rev-vdW-DF2 run on Ti cluster of 2 atoms on β-Si₃N₄(101̄0) carrying 4.5 NH₂/nm² and 4.5 NH/nm², most stable structure located, not reacted with the substrate (remark: the same calculation in r2SCAN+rVV10 missed its lab check; may include a change of the surface itself; rests on an intact structure that is metastable against reacting with the surface; the flat form isn't level) finished: binding energy per atom relative to isolated adatoms (positive = bound) = 0.86 eV, binding energy of one atom to the rest of the adsorbed cluster, relative to an isolated adatom (positive if bound) = 1.73 eV
HSE06 (partly with r2SCAN force constants) + T-matrix and Boltzmann transport run on wurtzite ZnO (P63mc), Pb on Zn's site, neutral, averaged over directions (remark: the same calculation in r2SCAN missed its lab check) finished: lattice contribution to the thermal conductivity at 300 K with 1 × 10¹⁷ defects per cm³ = 53.9 W m-1 K-1, k_L (300 K, defect conc. 1e18 cm⁻³) = 52.0 W m-1 K-1, lattice thermal conductivity at 300 K for a defect concentration of 1 × 10¹⁹ cm⁻³ = 44.2 W m-1 K-1, k_ph (300 K, defect conc. 1e20 cm⁻³) = 26.9 W m-1 K-1, phonon thermal conductivity at 300 K and a defect density of 1 × 10²¹ cm⁻³ = 9.59 W m-1 K-1
HSE run on monoclinic HfO₂, defect pair of Al incorporated on the Hf sublattice and Sc incorporated on the Hf sublattice, charge -1, spin 1/2, about C1 symmetry, nucleus: Hf with 7 O at 2.04 to 2.25 Å, 6.7 Å from the atom with the most spin (remark: this charge is never the stable one) finished: local spin population from Voronoi analysis = 0.000 electrons
r²SCAN run on cubic VC (No. 225), O trapped at a vacancy of C, O coordinated by 6 V (remark: run without spin, though r2SCAN would give the crystal moments; rough, from a coarse k-mesh) finished: V_rel = 1.1 Å³
r²SCAN run on hexagonal NbB₂ (No. 191), Cl trapped at a vacancy of Nb, chlorine with 10 B and 2 Nb in its coordination shell (remark: the real crystal is probably full of vacancies, unlike this ideal one) finished: minimum Cl-B distance = 2.21 angstrom, minimum Cl-Nb distance = 2.46 angstrom, distance from Cl to the nearest ideal Nb lattice site (vacant) = 0.74 angstrom
binary-encounter-Bethe (BEB) theory on Hartree-Fock orbitals with an ωB97M-V threshold run on gaseous Al(CF3)2, name: bis(trifluoromethyl)aluminium (remark: this method missed its lab check) finished: maximum total electron ionization cross section σ_max = 10.8 Å²
PBE0-D3(BJ)/SMD//B3LYP-D4 run on breaking of the germanium–silicon bond of Ge(OH)₃-SiH₃, a cluster mimicking SiGe, by the F⁻ anion with the NH₄⁺ cation in water, 3 additional explicit water molecules, 1 M preassociated etchant, alternative associative pathway, not the lowest path found (remark: this method missed its lab check; ωB97M-V's barriers for Ge and SiGe are far above those from measured etch rates) finished: ΔG‡ at 25 °C (maximum rise in G from the reactants or any prior minimum) = 143.5 kJ/mol
PBEsol on HSE06 geometries run on GaAs, defect pair of N incorporated on the As sublattice and O incorporated on the As sublattice, charge 0, spin 1/2, about Cs symmetry, nucleus: Ga with 1 N at 2.07 Å and 2 As at 2.55 Å, with the most spin (remark: this charge is never the stable one; the isotropic part lacks core polarization) finished: ⁶⁹Ga isotropic hyperfine coupling = 1836 MHz, axial hyperfine coupling constant b of ⁶⁹Ga (with A∥ = a + 2b) = 55.9 MHz
r2SCAN+rVV10 run on adsorbate-free hexagonal La₂O₃(0001), Si atom (in Cl3Si; bonded to 3 Cl, and to O of the surface) of reacted SiCl4 (split into Cl3Si (on La and O) and Cl (on La)), adsorbate coverage of 0.83 per nm² (remark: other products may be lower) finished: d_Si-Cl = 2.04 angstrom, Si–O(surf) bond length = 1.59 angstrom, height z (z = 0 at the top heavy atom of the adsorbate-free surface) = 2.2 angstrom
GGA-PBEsol run on hexagonal Co (No. 194), stretched equally in all directions within (0001), thickness unconstrained finished: μ per 2-atom cell, 10% biaxial strain = 3.32 μB, μ per 2-atom cell, 12% biaxial strain = 3.37 μB, μ per 2-atom cell, 14% biaxial strain = 3.43 μB, μ per 2-atom cell, 16% biaxial strain = 3.48 μB
rev-vdW-DF2 run on the reaction Rh(acac)(CO)2* → Rh(acac)(CO)* + CO* on Rh(211) precovered with 7.9 NH per nm², 1.78 nm² cell, acac: acetylacetonate (remark: the barrier may be too high, as the path starts above the reactants' lowest state; the layer rearranges into a higher form than its reference, and a lower one may exist) finished: Rh-C bond length in the transition state (breaking bond) = 2.29 angstrom, magnitude of the imaginary frequency at the transition state in the rigid-slab approximation = 191 cm-1, Bader charge on the adsorbate in the transition state (net) = -0.63 e, ZPE correction to the forward barrier = -0.05 eV
DD-PBE0 on HSE06 geometries run on HfZrO4 (Pc), W on Hf's site next to a vacancy of O, polar orthorhombic phase, Hf and Zr in alternate (001) planes, charge +3, spin 1/2, on the O site with 2 Hf and 2 Zr at a mean 2.19 Å, about C1 symmetry, nucleus: Zr with 7 O at 2.03 to 2.32 Å, 3.4 Å from the atom with the most spin (remark: hardly checked against measurements for such a metal; the isotropic part lacks core polarization) finished: ⁹¹Zr anisotropic hyperfine coupling constant b (A∥ = a + 2b) = -1.50 MHz
r2SCAN+rVV10 run on HfO₂ (polar orthorhombic Pca2₁) doped with Y on 12.5% of the cation sublattice and charge-balanced by vacancies on 3.12% of O sites, film orientation (001), biaxial strain +2%, one Hf₂₈Y₄O₆₂ SQS, switching path: uniform, via tetragonal (remark: not checked against measurements; the tetragonal structure is distorted; the reversed state isn't stable) finished: E_b to reach the tetragonal phase = 34.5 meV per formula unit
r2SCAN with semicore states run on amorphous In-Ga-Zn oxide (In:Ga:Zn = 1:3:6), In atom (bonded to 5 O at 2.06 to 2.18 Å), defect-free, quenched sample 7 (remark: such values missed their lab check, which had only other elements; a learned potential made the glass; the sign means little, as η is near 1) finished: ¹¹⁵In nuclear quadrupole coupling constant (C_Q) = 100 MHz
LAK on r2SCAN geometries run on non-crystalline In-Ga oxide of metal composition In:Ga = 1:5, O atom (bonded to 3 Ga; 2.64 Å from the defect) at an O vacancy (charge +2; the missing O was bonded to 4 Ga; nearest metals Ga at 2.1 Å, Ga at 2.3 Å, Ga at 2.4 Å, Ga at 2.7 Å and Ga at 3.1 Å) (remark: such values missed their lab check; a learned potential made the glass; includes a lasting rearrangement of the glass) finished: C_Q(¹⁷O) = 6.12 MHz
rev-vdW-DF2 run on CH₃OH on I/Mo(321) at an I precoverage of 6.3 atoms/nm², periodic surface cell of 1.11 square nanometres finished: net adsorbate charge (Bader partitioning of the electron density) = -0.02 e, adsorbate-induced work function change = -0.28 eV, highest-frequency harmonic mode of the adsorbate = 3376 cm-1
r2SCAN ΔSCF on r2SCAN+rVV10 geometries run on chlorine-terminated (101) surface of α-cristobalite SiO₂ with 4.9 Cl atoms/nm², Al atom (in CH3AlCl; bonded to C and Cl, and to 2 Cl of the surface) of reacted AlMe2Cl (split into CH3AlCl2 (with Cl from the slab, on Cl) and CH3 (on Si)), adsorbate coverage of 0.61 per nm² (remark: not checked against measurements; other products may be lower) finished: Al 2p3/2 BE shift from the vapor-phase Me2AlCl value for Al with bonds to 2 C and Cl = -0.20 eV, aluminum 2p3/2 initial-state core-level shift relative to Al bonded to 2 C and Cl in gaseous AlMe2Cl = 0.71 eV, final-state part of the Al 2p3/2 binding-energy shift vs. Al bonded to 2 C and Cl in gas-phase AlMe2Cl = -0.91 eV
LAK on r2SCAN geometries run on amorphous multicomponent oxide with In, Ga and Zn cations in a mole ratio of 1:1:2, O atom (bonded to 2 In, 1 Ga and 1 Zn at 1.88 to 2.61 Å), undefected host, quenched structure no. 8 (remark: such values missed their lab check; a learned potential made the glass) finished: C_Q(¹⁷O) = 2.88 MHz
transition-state theory with Eckart tunneling on r2SCAN-D4//ωB97X-D3(BJ) run on exchange reaction HfH₃(CH₃O)(g) + AlH₃(g) → HfH₄(g) + AlH₂(CH₃O)(g) (remark: not checked against measurements; in ωB97M-V at 300 °C it's limited by the products' separation, so only an upper bound; overstated, as the saddle lies below the reactants; the pair may be trapped as a complex) finished: decadic logarithm of the reaction rate constant in cm³ per molecule per second at 100 °C in the high-pressure limit = -21.8, decadic logarithm of the reaction rate constant in cm³ per molecule per second at 200 °C in the high-pressure limit = -19.1, decadic logarithm of the reaction rate constant in cm³ per molecule per second at 300 °C in the high-pressure limit = -17.3, decadic logarithm of the reaction rate constant in cm³ per molecule per second at 400 °C in the high-pressure limit = -16.1
HSE06 ΔSCF on r2SCAN geometries run on non-crystalline Ga-Zn oxide of metal composition Ga:Zn = 5:1, O atom (of a hydroxyl; neighbours Ga at 1.86 Å (which has 4 O), Ga at 2.04 Å (5 O); H at 1.007 Å; 1.01 Å from the defect) at interstitial H (charge +1; as a hydroxyl; nearest metals Ga at 2.3 Å, Ga at 2.5 Å, Zn at 2.6 Å, Ga at 2.6 Å and Zn at 3.1 Å) (remark: a learned potential made the glass; without the cell's charged background, about 0.2 eV higher per unit of positive charge) finished: O 1s XPS binding energy shift vs. the mean over O atoms in the defect-free film = 0.93 eV
DD-r2SCAN run on rutile TiO₂, W incorporated on the Ti sublattice, spin state with total moment 0 μB for defect charge +2 and 1 μB for defect charge +1 (remark: depends on the cell's size) finished: mass-weighted atomic displacement between the relaxed +2 and +1 charge states = 2.85 amu^½ Å, largest atomic displacement between the +2 and +1 charge states = 0.13 angstrom
ωB97M-V//ωB97X-D3(BJ) run on exchange reaction Ti(CH₃)Cl₃(g) + SiH(CH₃)₃(g) → TiHCl₃(g) + Si(CH₃)₄(g) (remark: not checked against measurements) finished: heat of reaction ΔH at 298 K = 10.7 kJ/mol, Gibbs free energy of reaction at 100 °C and 1 bar = 15.9 kJ/mol, Gibbs free energy of reaction at 200 °C and 1 bar = 17.3 kJ/mol, Gibbs free energy of reaction at 300 °C and 1 bar = 18.7 kJ/mol, Gibbs free energy of reaction at 400 °C and 1 bar = 20.1 kJ/mol
RPBE ΔSCF on r2SCAN+rVV10 geometries run on bare CoSi2(111), ending in a Si-Co-Si trilayer, I atom (bonded to Ti) of intact adsorbed TiI4, coverage 0.91 per nm² (remark: its lab check passed, but had no case like this; partly dissociated, with a bond stretched by over 18%; at best metastable, as a reacted form is lower) finished: I 3d5/2 binding energy (referenced to the Fermi level, calibrated to one measured line) = 619.14 eV
PBE0-D3(BJ)//ωB97X-D3(BJ) run on gas-phase ligand exchange Rh(hfac)(CO)2 + Si2H6 → RhH(CO)2 + CF3C(O)CHC(CF3)OSiH2SiH3, hfac: hexafluoroacetylacetonate (remark: not checked against measurements) finished: singlet TS enthalpy at 298 K with respect to the isolated reactants (step 2 of 2) = 111.6 kJ/mol